Calculated properties

Crystal	System	Theory	Remark	Result
a-InGaZnO4 (6.9 OH/nm²)	surface Ga atom (bonded to 3 O, and to Cl of the adsorbate; 1.1 Å below the adsorbate-free surface's top heavy atom) beside reacted SiH2Cl2 (split into ClH2Si (on O) and Cl (on Ga)), surface concentration Γ = 0.86 nm⁻²	PBEsol ΔSCF on r²SCAN+rVV10 geometries	its lab check passed, but had no case like this; one small patch, and a learned potential made the glass; the surface is metastable, as it has a lower form; other products may be lower	Ga 2p3/2 binding energy shift relative to the substrate peak 0.69 eV
a-HfO2 with 6.7 OH/nm²	reaction O-H* + ZrCp(NMe2)3 → O-Zr(C5H5)(NMe2)2* + HNMe2 (first ligand exchange), cell cross-section 1.19 nm² parallel to the surface	HSE06-D3(BJ)//r²SCAN+rVV10	r2SCAN+rVV10 missed its lab check on barriers; a barrierless path may exist; one patch of a glass that a learned potential made	Ea from the adsorbed state 0.15 eV; relative energy of the transition state (zero = separated reactants) -1.50 eV